DFT results

COSe [R3m, No. 160], at the lattice parameters of COS | r2SCAN+D3(BJ) | shear modulus (Hill average): 6.82 GPa | Young's modulus (Hill average): 17.43 GPa | elastic constant C11: 18.95 GPa | elastic constant C12: 8.12 GPa | elastic constant C13: 3.65 GPa
magnesium cadmium lead oxide (MgCdPb$_{2}$O$_{4}$) [Pmm2, No. 25] | SevenNet-0+D3(BJ) (machine-learned potential) (remark: doubtful: it relaxed to a cell whose proportions differ from the given one's by over 8%) | shear modulus (Hill average): 14.02 GPa | Young's modulus (Hill average): 36.61 GPa | Poisson's ratio (Hill average): 0.306 | longitudinal speed of sound in a polycrystal: 2.565 km/s | transverse speed of sound in a polycrystal: 1.356 km/s | elastic Debye temperature: 176.4 K
zirconium titanium vanadium sulfide (Zr$_{2}$TiVS$_{8}$) [P-3m1, No. 164] | rev-vdW-DF2 | shear modulus (Hill average): 28.49 GPa | Young's modulus (Hill average): 68.95 GPa | elastic constant C11: 137.0 GPa | elastic constant C12: 29.38 GPa | elastic constant C13: 11.03 GPa | elastic constant C33: 42.08 GPa
Ti-Co-Cu-In compound Ti$_{4}$Co$_{2}$CuIn$_{4}$ [P2/m, No. 10] | SevenNet-l3i5 (machine-learned potential) | shear modulus (Hill average): 30.52 GPa | Young's modulus (Hill average): 82.38 GPa | Poisson's ratio (Hill average): 0.349 | longitudinal speed of sound in a polycrystal: 4.288 km/s | transverse speed of sound in a polycrystal: 2.063 km/s | elastic Debye temperature: 265.9 K
double perovskite Cl$_{6}$Cs$_{2}$CuSb | r²SCAN | shear modulus (Hill average): 10.20 GPa | Young's modulus (Hill average): 27.87 GPa | elastic constant C11: 51.63 GPa | elastic constant C12: 20.45 GPa | elastic constant C13: 31.05 GPa
CaMgCo4 [F-43m] | SevenNet-0 (machine-learned potential) | shear modulus (Hill average): 26.77 GPa | Young's modulus (Hill average): 73.64 GPa | elastic constant C11: 126.1 GPa | elastic constant C12: 84.87 GPa | elastic constant C44: 31.87 GPa | Poisson's ratio (Hill average): 0.376
magnesium mercury zinc selenide (MgHg$_{2}$Zn$_{2}$Se$_{5}$) [R3m, No. 160] | GGA-PBEsol | shear modulus (Hill average): 17.32 GPa | Young's modulus (Hill average): 46.94 GPa | elastic constant C11: 76.31 GPa | elastic constant C12: 42.33 GPa | elastic constant C13: 38.90 GPa | elastic constant C33: 95.19 GPa
Hf2WS5Te [P3m1] | r2SCAN+rVV10 | shear modulus (Hill average): 26.73 GPa | Young's modulus (Hill average): 65.23 GPa | elastic constant C11: 129.4 GPa | elastic constant C12: 26.90 GPa | elastic constant C13: 12.39 GPa | elastic constant C33: 42.08 GPa
H$_{8}$NO$_{2}$PSi$_{2}$ [P2$_{1}$/c, No. 14] | rVV10 | shear modulus (Hill average): 5.55 GPa | Young's modulus (Hill average): 14.06 GPa | Poisson's ratio (Hill average): 0.268
Ga$_{2}$In$_{2}$S$_{5}$Se [C2, No. 5] | GGA-PBEsol | shear modulus (Hill average): 24.09 GPa | Young's modulus (Hill average): 65.75 GPa | Poisson's ratio (Hill average): 0.364 | longitudinal speed of sound in a polycrystal: 4.788 km/s | transverse speed of sound in a polycrystal: 2.211 km/s | elastic Debye temperature: 270.9 K
YLuAl2O6 [P-3m1, #164] | MACE-MPA-0 (machine-learned potential) | shear modulus (Hill average): 84.76 GPa | Young's modulus (Hill average): 218.4 GPa | elastic constant C11: 241.6 GPa | elastic constant C12: 115.8 GPa | elastic constant C13: 142.1 GPa | elastic constant C33: 273.9 GPa
Co-Ni-Cu compound Co$_{3}$Ni$_{2}$Cu$_{2}$ [C2/m, No. 12] | EAM (force field) | shear modulus (Hill average): 69.19 GPa | Young's modulus (Hill average): 181.5 GPa | Poisson's ratio (Hill average): 0.311 | longitudinal speed of sound in a polycrystal: 5.332 km/s | transverse speed of sound in a polycrystal: 2.792 km/s | elastic Debye temperature: 414.8 K
magnesium manganese sulfide (Mg$_{5}$MnS$_{6}$) [C2/m, No. 12] | PET-OMat-S (machine-learned potential) | shear modulus (Hill average): 49.03 GPa | Young's modulus (Hill average): 118.5 GPa | Poisson's ratio (Hill average): 0.208 | longitudinal speed of sound in a polycrystal: 6.810 km/s | transverse speed of sound in a polycrystal: 4.134 km/s | elastic Debye temperature: 520.9 K
Pd3Al [I4/mmm] | PET-MAD-S 1.6 (machine-learned potential) | shear modulus (Hill average): 53.89 GPa | Young's modulus (Hill average): 145.0 GPa | energy relative to the Pm-3m structure: -1.51 meV/atom | Poisson's ratio (Hill average): 0.345 | longitudinal speed of sound in a polycrystal: 4.799 km/s | transverse speed of sound in a polycrystal: 2.334 km/s
Ru-Al-Co compound Ru$_{3}$AlCo$_{3}$ [R3m, No. 160] | PET-OMat-S (machine-learned potential) (remark: not the ground state) | shear modulus (Hill average): 105.6 GPa | Young's modulus (Hill average): 270.3 GPa | elastic constant C11: 372.9 GPa | elastic constant C12: 131.3 GPa | elastic constant C13: 109.9 GPa | elastic constant C33: 394.8 GPa
gallium bismuth selenide (GaBiSe$_{2}$) [C2/c, No. 15] | MACE-MPA-0 (machine-learned potential) | shear modulus (Hill average): 12.08 GPa | Young's modulus (Hill average): 33.84 GPa | highest zone-centre vibration of the computed cell: 203.8 cm⁻¹ | Poisson's ratio (Hill average): 0.400 | longitudinal speed of sound in a polycrystal: 3.250 km/s | transverse speed of sound in a polycrystal: 1.325 km/s